| crystal | system | theory | remark | result |
|---|---|---|---|---|
| Ir adatom on Ir(1 ML)/Cu(111), pseudomorphic | - | transition-state theory on PBEsol | not checked against measurements; the adatom is partly embedded, or the surface buckles under it; the added element's arrangement is assumed; the prefactor is assumed, and may be tenfold off | surface exchange rate per path for the adatom at 25 °C 0.0077 s⁻¹; surface exchange rate per path for the adatom at 100 °C 9.5 s⁻¹; surface exchange rate per path for the adatom at 250 °C 35000 s⁻¹; surface exchange rate per path for the adatom at 400 °C 3.5e+06 s⁻¹ |
| wurtzite-structure GaN with 50% of its cation sites occupied by Sc | (0001) film at -1% biaxial strain, one quasi-random Ga24Sc24N48 cell | r2SCAN+rVV10 | - | CN_eff(Ga) 4.0; mean bond length of gallium atoms 1.961 Å; CN_eff(Sc) 4.0; mean bond length of scandium atoms 2.079 Å; CN_eff(N) 3.9; mean bond length of nitrogen atoms 2.011 Å |
| bare W(110) | trichloro(cyclopentadienyl)hafnium adsorbed on a full inhibitor layer of bis(dimethylamino)dimethylsilane (bound by SiMe2(NMe2)2 → SiC4H12N* + C2H6N*; 1.3 per nm²), 1.48 nm² cell | optB88-vdW//r2SCAN+rVV10 | not checked against measurements | energy of molecular adsorption, with negative values meaning bound -0.67 eV |
| W(OH)* + H* → W* + H$_2$O* step on the Si-terminated (112) facet of tetragonal WSi$_2$ | - | harmonic transition-state theory on optB88-vdW//rev-vdW-DF2 | the same calculation in rev-vdW-DF2 missed its lab check on barriers; the saddle is only one stage's, and another may be higher; DFT didn't follow the whole path | 200 °C forward rate constant per site at unit coverages, log10(k/s⁻¹) -13.4; 300 °C forward rate constant per site at unit coverages, log10(k/s⁻¹) -8.9; 400 °C forward rate constant per site at unit coverages, log10(k/s⁻¹) -5.7; 300 °C reverse rate constant per site at unit coverages, log10(k/s⁻¹) 11.1 |
| Si(OSiH$_3$)$_2$F-OSiH$_3$ cluster model of SiO$_2$ at the second transition state of Si–O cleavage by F⁻(aq) | 3 further explicit waters, etchant at 1 mol/L, associative path; at this point: Si-O forms | B3LYP-D4/C-PCM | - | d(Si–O) for the bond to the leaving group 1.673 Å; imag. freq. (abs. value) 45 cm^-1; bond-forming Si–O distance 2.770 Å; ∠(incoming group···central atom–leaving group) 176 deg |
| NH$_2$/H-terminated Si(100)-(2×1) (one of each per dimer, all NH$_2$ on the same side of the dimer row) | band of the antisymmetric N-H stretch of NH2 bonded to Si (2 modes per cell) at the reacting site after the step N-H* + HfCl4 → N-HfCl3* + HCl, 1.2 nm² cell | PBEsol | not checked against measurements; the product may have lower forms | IR intensity per cell from the dynamic dipole normal to the surface 3.5 km/mol |
| CH$_3$N(C)CHCH(O)N(CH$_3$)CH$_3$/Co(0001) | - | r2SCAN+rVV10//rev-vdW-DF2 | the same calculation in rev-vdW-DF2 missed its lab check | formation energy relative to CH$_4$(g), NH$_3$(g), H$_2$O(g) and H$_2$(g) 7.43 eV |
| pair of neutral Te and Hf atoms in vacuum | lowest electronic state found, the interaction energy over the bare nuclei's repulsion | scalar-relativistic r2SCAN | not checked against measurements; lacks spin-orbit coupling, which matters here | screening function φ(1.8 Å) 0.000272; screening function φ(2 Å) 1.44e-05; screening function φ(2.2 Å) -0.000125; screening function φ(2.4 Å) -0.000191 |